- Mn2Co5Pt3 (P3m1): PBEsol (remark: doubtful) V/N 12.0 Å³/atom